First-principles data

pair of substitutional N atoms on adjacent top and bottom S sites in freestanding monolayer 2H-MoS$_2$
functional: rev-vdW-DF2
remark: such values missed their lab check
acceptor ionization energy (-1/0): 1.42 eV
(-1/0) level's depth below the conduction band minimum: 0.31 eV
vacuum-referenced (0/-1) charge transition level: -4.74 eV
(-2/-1) level relative to the valence band maximum: 1.80 eV
(-2/-1) level's depth below the conduction band minimum: -0.07 eV
vacuum-referenced (-1/-2) charge transition level: -4.36 eV